First-principles data

Crystal, Space group, Method, Formation energy referenced to the Cmc21 phases of Ba₂CdBi₂ and Ba₂CdAs₂ [meV per atom]
Bi₃Cd₂Ba₄As, "Cm, No. 8", PBE0, 6.993